Computed values

Within r2SCAN, SrTm2S4 in Pnma is found to have an EFG tensor eigenvalue Vzz for Sr of 0.30 ×10²¹ V/m², a η of the EFG at Sr of 0.69, an absolute value of the nuclear quadrupole coupling constant of strontium of 2.19 MHz and a frequency of the uppermost Sr NQR line of 0.350 MHz.